Simulation summary

4H-carborundum, As–Sc complex (As_{Si}–Sc_{Si}), lowest formation energy configuration for each q / DD-r2SCAN (remark: not checked against measurements) / P_min (q = 0), lowest principal value of the elastic dipole tensor Pij (P > 0 for expansion) 12.5 eV / intermediate principal elastic dipole component, charge 0 (sign convention: positive = expansive) 19.3 eV / highest principal component of the elastic dipole tensor, P_max (charge state 0, positive for expansion of the host) 19.3 eV
wurtzite gallium(III) nitride, Ca–Ca complex (Ca_{Ga}–Ca_{Ga}), lowest formation energy configuration for each q / DFT-r2SCAN (remark: the pair may not be bound; not checked against measurements) / lowest diagonal component of the elastic dipole tensor in its principal axes, for charge state -2 and a Fermi level at the valence band edge (positive if it swells the crystal) 24.1 eV / median eigenvalue of Pij for q = -2 and EF = Ev (positive = lattice expansion) 29.0 eV / P1 in the -2 charge state for EF = Ev (elastic dipole principal values ordered P1 ≥ P2 ≥ P3, positive for dilatation of the crystal) 29.2 eV
wurtzite aluminium nitride (P63mc), B–Sc complex (B_{Al}–Sc_{Al}), lowest formation energy configuration for each q / DD-r2SCAN (remark: not checked against measurements) / lowest diagonal component of the elastic dipole tensor in its principal axes, for charge state +1 and a Fermi level at the valence band edge (positive if it swells the crystal) -3.1 eV / median eigenvalue of Pij for q = +1 and EF = Ev (positive = lattice expansion) 4.3 eV / P1 in the +1 charge state for EF = Ev (elastic dipole principal values ordered P1 ≥ P2 ≥ P3, positive for dilatation of the crystal) 10.0 eV